Calculations on a sheet of HfSn2S4Se2 [Cm] (1 layer) with PET-OMAD-S+D3(BJ) (machine-learned potential) yield a formation enthalpy of -0.71 eV/atom.

With LAK, we obtain for Sn₃Ge₄Si₂C [Cm] (remark: doubtful: it includes the strain energy of another functional's geometry) a formation enthalpy of 0.33 eV/atom.

Calculations on HfZrS₄ [P2/m] with PET-OMat-S (machine-learned potential) (remark: doubtful: it includes the strain energy of another functional's geometry) yield a formation enthalpy of -1.55 eV/atom.

Calculations on Y₂Sc₄AlGaN₈ [P1] with PBEsol yield a formation enthalpy of -1.60 eV/atom.